Calculated properties

anti-CdI2-type tantalum hemicarbide, under +3.6% shear between [11-20] and [1-100]; HSE06 (remark: doubtful); mean Fermi velocity 4.674 10⁵ m/s
PbAuAs (P3m1, No. 156); PBEsol (remark: doubtful); mean Fermi velocity 9.445 10⁵ m/s
PdRuSc2 (P4/mmm, No. 123), cell parameters taken from Sc2RuNi; WC (remark: doubtful); mean Fermi velocity 4.764 10⁵ m/s
GaLuCaSi (Amm2, No. 38), cell parameters taken from CaLaGaSi; mBEEF (remark: doubtful); mean Fermi velocity 2.944 10⁵ m/s
ZnRuLa (P-6m2, No. 187); LAK (remark: doubtful); mean Fermi velocity 3.611 10⁵ m/s
ordered ScTe0.5S0.5 (R3m, No. 160), biaxially strained by +2% in the (11-20) plane; PBEsol; mean Fermi velocity 2.821 10⁵ m/s; energy relative to the unstrained cell 9.120 meV/atom; mean in-plane stress, positive in tension 3.503 GPa
Ag3Cu (P-6m2, No. 187); LDA (remark: doubtful); mean Fermi velocity 12.11 10⁵ m/s
AlCdPt2 (P4/mmm, No. 123); LDA (VWN)+SOC (remark: doubtful); mean Fermi velocity 6.461 10⁵ m/s
Mg2LiNi (P4/mmm), on the lattice of Mg2PdNi; TPSS (remark: doubtful); mean Fermi velocity 6.278 10⁵ m/s
Pd2CuMg (P4/mmm, No. 123); MS1; mean Fermi velocity 7.105 10⁵ m/s
RuIr3 (Pm-3m, No. 221); LDA+SOC (remark: doubtful); mean Fermi velocity 5.907 10⁵ m/s
full-Heusler AlCo2Mn; PBEsol; mean Fermi velocity 1.527 10⁵ m/s; spin polarisation near the Fermi level 84.57 %; largest spin moment on one atom 2.604 μB
Heusler InAu2Hf; SCAN (remark: doubtful); mean Fermi velocity 8.677 10⁵ m/s
MgNbCo2 (P4/mmm); r2SCAN-L (remark: doubtful); mean Fermi velocity 3.474 10⁵ m/s
PdHf (P4/nmm, No. 129); LDA (remark: doubtful); mean Fermi velocity 2.563 10⁵ m/s
GaCuHf2 (Fm-3m, No. 225); HSE06 (remark: doubtful); mean Fermi velocity 3.331 10⁵ m/s